Computed values

Calculations on FrRbTe₂ (space group Pnma) with r2SCAN+rVV10 yield an E_form of -1.0 eV per atom.

With DFT-r2SCAN, we obtain for Nb12WAl3 (space group Pmmm) a tungsten electric field gradient (V_zz) of -3.17 ×10²¹ V/m² and an EFG asymmetry parameter η at the W site of 0.87.

Calculations on K₄AgCl₆ (space group P4/mnc) with r2SCAN+rVV10 yield a m* of holes parallel to the (001) plane of 27 m_e and a c-axis hole effective mass of 0.86 m_e.

Calculations on AgC₅O₃NH₄S (space group C2) with r2SCAN+rVV10 shifted to the HSE06 gap yield a direct absorption onset at α = 1 μm⁻¹ of 3.77 eV, a calculated blueshift of the absorption onset from the bandgap of 0.04 eV, a direct absorption onset at α = 10 μm⁻¹ of 4.87 eV, a direct absorption coefficient at 589 nm of 0.00 per μm and a photovoltaic efficiency limit of a 0.5 μm film from direct optical transitions of 0.3 %.

With DFT-r2SCAN, we obtain for Sr2MgSi2O7 (space group P21/c) an effective mass of electrons of 0.46 m_e.

With r2SCAN+rVV10, we obtain for C₂₀H₁₆Cl₂N₄O₈Pt (space group P1̄) a stiffness matrix element C44 of 12.0 GPa, a stiffness matrix element C55 of 10.1 GPa, a stiffness matrix element C66 of 15.2 GPa, a stiffness matrix element C14 of -2.2 GPa, a stiffness matrix element C15 of -1.7 GPa and a stiffness matrix element C16 of 8.6 GPa.

Calculations on Zr₂Ru₅ZnB₂ (space group P4/mbm) with DFT-r2SCAN yield a real part of the relative permittivity at 633 nm of 6.8 and an imaginary part of the dielectric function at 633 nm of 19.

Calculations on ordered Y₃AsTe₀.₅S₁.₅ (space group C2/m) with DFT-r2SCAN (remark: metallic, and in good metals electrons carry most of the heat) yield a Pugh's ratio B/G of 1.60, a longitudinal sound velocity of 5.40 km s⁻¹, a transverse elastic wave velocity v_t of 3.15 km s⁻¹, an average sound velocity of 3.50 km s⁻¹, a Debye temperature of 363 K and a κ_ph,min of 0.79 W/m·K.

Calculations on Ti₂NiGe₂ (space group C2/m) with DFT-r2SCAN yield a Fermi-level density of states of 0.58 per eV per atom.

With r2SCAN+U, we obtain for VOF (space group P2/m) a m_e* (DOS) of 1.7 m_e, an effective density of states for electrons at T = 300 K of 5.6e+19 cm⁻³, a gap to the next-higher conduction band in the same spin channel of 0.03 eV, an energy distance to the bottom of the conduction band of opposite spin of 1.22 eV, a hole effective mass m_p* of 1.7 m_e and a density-of-states mass m_d* for holes of 1.1 m_e.

With DFT-HSE06, we obtain for ordered LiCdSb₀.₅P₀.₅ (space group R3m) a calculated band gap of 0.4 eV.

Calculations on Sc3MnNi2 (space group P4/mmm) with DFT-r2SCAN yield a minimum Sc–Ni interatomic distance of 2.73 Å and a minimum Sc–Mn interatomic distance of 2.93 Å.

Calculations on Li₂AgMnCl₆ (space group P1) with r2SCAN+U yield an atomic volume of 21 Å³ per atom.

With DFT-r2SCAN, we obtain for Sc₆O₅N (space group C2/m) a stiffness matrix element C11 of 355 GPa, a stiffness matrix element C12 of 105 GPa, a stiffness matrix element C13 of 118 GPa, a stiffness matrix element C22 of 351 GPa, a stiffness matrix element C23 of 118 GPa and a stiffness matrix element C33 of 335 GPa.

With DFT-r2SCAN, we obtain for Sr₂Mg₄Au₃In (space group P4̄m2) a minimum Mg–Au interatomic distance of 2.68 Å, a minimum Mg–In interatomic distance of 2.80 Å and a minimum Sr–Mg interatomic distance of 3.50 Å.

With DFT-r2SCAN, we obtain for Pt₃Ga₂Bi (space group Cmcm) an imaginary part of the dielectric constant due to interband transitions at 3 eV of 11 and an imaginary part of the dielectric constant due to interband transitions at 5 eV of 8.8.